A Si substitutional on N (SiN) in h-BN was studied in DD-RSH-CAM, where its shortest Si–N separation, defect charge +3 equals 1.91 Å, its Si off-site displacement, q = +3 equals 1.13 Å, its shortest Si–B separation, defect charge +1 equals 1.89 Å, its Si off-site displacement, q = +1 equals 1.26 Å, its shortest Si–B separation, defect charge 0 equals 1.88 Å and its Si off-site displacement, q = 0 equals 1.07 Å.